{"compound": "Ge migration along the fcc Ir Σ11 (113)[1-10] symmetric tilt GB", "method": "RPBE", "remark": "the same calculation in r2SCAN missed its lab check", "segregation energy from the energetically most favorable site in bulk iridium (negative if exothermic) [eV]": -0.53}